Formula; Space group; Case; Method; Remark; Result
H12Si108 model of a-Si:H with 10% H; -; reaction Si-H + HBr → Si-Br + H2 of one molecule with one Si-H bond, lowest located in a site search for this bond type; r2SCAN on r2SCAN+rVV10 geometries; "barely checked against measurements; a learned potential made the glass; some cells of the glass have a lower form; probably about 0.2 eV too low, to judge by coupled cluster on molecules; the molecule may have easier ways to react; a higher saddle may lie on the way"; ΔE‡ (relative to the separated gas molecule and glass) 0.41 eV
amorphous 1:1:2 indium-gallium-zinc oxide; -; Ga atom (bonded to 4 O at 1.85 to 1.91 Å), quenched sample no. 7, free of defects; HSE06 on r2SCAN geometries; "such values missed their lab check; a learned potential made the glass"; ⁷¹Ga quadrupole coupling constant (C_Q) 11.7 MHz
cubic Sc2O3; Ia-3; interstitial H, net spin 0 μB at charge +1 and 1 μB at charge 0; HISS; "one charge is never the lowest (negative U); the carrier changes its orbital on the way; one vibration describes it poorly; other motions may carry the capture; from an extrapolated curve; such barriers missed their lab check, and real ones can be far lower"; Marcus-theory energy barrier to hole capture, initial charge 0 0.07 eV
supported Pd_6 cluster on θ-TaN(0001) terminated by a complete NH layer at the next N positions; -; lowest total energy among the structures sampled, no cluster-surface reaction; DFT-PBEsol; "the same calculation in r2SCAN+rVV10 missed its lab check; a larger cell may hold a lower, longer shape; an idealized termination"; "energy gain per atom on clustering of isolated adatoms (positive if clustering is favorable) 1.29 eV; energy to remove one atom from the cluster as an isolated adatom 1.82 eV; ΔE per atom relative to bulk metal 1.85 eV; average binding energy per atom of the supported cluster, free-atom reference (positive = bound) 2.60 eV; E_3 + E_3 − E_N (adsorbed clusters, N the total number of atoms) 3.12 eV"
amorphous indium gallium oxide with an atomic In:Ga ratio of 2:1; -; "In atom (bonded to 5 O and 1 H; to 6 O without the defect; 1.95 Å from the defect) at an O vacancy holding two H (charge 0; as two H on metals; the missing O was bonded to 4 In; nearest metals In at 2.2 Å, In at 2.2 Å, In at 2.3 Å, In at 2.4 Å and Ga at 3.7 Å)"; DFT (r2SCAN); "such values missed their lab check, which had only other elements; a learned potential made the glass"; "¹¹⁵In quadrupolar coupling constant C_Q 229 MHz; EFG asymmetry parameter η 0.71"
N substituting for Si near the interface between SiO2 and Si(001); -; d = 1.5 Å into Si from interface 2, site coordinated by 2 O and 2 Si atoms; HISS; "one site in one model; one charge is only metastable; a nearby site is lower; a lower state of another sort isn't counted; the same calculation in HSE06 missed its lab check"; thermodynamic transition level ε(-2/-3) relative to the Si valence band maximum 1.82 eV
α-quartz O2Si; P3_221; Ir substituting for Si (Ir(Si)), charge -2, spin 1/2, about C1 symmetry, nucleus: Si with 4 O at 1.58 to 1.64 Å, 3.04 Å from the atom with the most spin; DD-PBE0 on HSE06 geometries; the isotropic part lacks core polarization; "A_iso(²⁹Si) 3.75 MHz; anisotropic ²⁹Si hyperfine constant b (A∥ = a + 2b) -0.85 MHz"
4H-CSi; P6_3mc; Au interstitial (Au(i)), 4H polytype, +1 charge state, Si site with 4 C neighbors at 1.89–1.90 Å; DFT (r2SCAN); such values missed their lab check; "initial-state chemical shift of the C 1s binding energy with respect to the defect-free host, averaged over 2 atoms located 1.8 Å from the center of the defect 0.94 eV; C 1s BE shift vs. the defect-free crystal in the initial-state approximation (single atom 2.8 Å from the defect centre, 3rd highest in value of 3 environments at this distance) -0.45 eV; C 1s BE(defective) − BE(pristine), initial state only, single atom, 2nd highest value of 3 kinds of site at 2.8 Å from the defect centre -0.36 eV; C 1s E_B(defective) − E_B(pristine), initial state only, 2-atom average for the highest-valued of 3 kinds of site at 2.8 Å from the defect centre 1.77 eV"
CTa2; P-3m1; Cr diffusion by exchange with a vacancy, replacing tantalum, with a tantalum-site vacancy as its partner; PBEsol on r2SCAN geometries; "not checked against measurements; activation energies built on it missed their lab check"; "barrier to migration parallel to the (001) plane 3.15 eV; upper bound on the migration barrier for three-dimensional diffusion 4.64 eV; energy of the highest solute–vacancy exchange transition state above the lowest-energy solute–vacancy pair 3.15 eV"
gas-phase proton-transfer reaction GaF3 + H2O2 → Ga(OOH)F2 + HF; -; -; CCSD(T)//ωB97X-D3(BJ); -; reaction enthalpy ΔH_r (298 K) 15.4 kJ/mol
N vacancy near the interface of SiO2 on polar Al0.25Ga0.75N surfaces; -; 3.9 Å into the Al0.25Ga0.75N from interface 1, the metal face, (0001), of Al0.25Ga0.75N against SiO2, total charge +2, reaction: H in the N vacancy → the vacancy + H on a nearby anion; r2SCAN + harmonic transition-state theory; "one path at one site in one model; the products have a lower arrangement; only H's modes are counted; no tunnelling; not checked against measurements"; "k_r,H/k_r,D at 125 °C 4.6; k_r,H/k_r,D at 400 °C 2.5"
reaction SiC(CH3)(CHC(CH3)(O))(O)* → acac* + Si* on Rh(100); -; acac: acetylacetonate; harmonic transition-state theory on RPBE//rev-vdW-DF2; -; "decadic logarithm of the forward rate coefficient in s⁻¹ at 200 °C 12.9; decadic logarithm of the forward rate coefficient in s⁻¹ at 300 °C 12.9; decadic logarithm of the forward rate coefficient in s⁻¹ at 400 °C 12.9; log10 of the reverse rate coefficient in s⁻¹ per surface site at 300 °C, for unit coverages of the reacting species -0.1"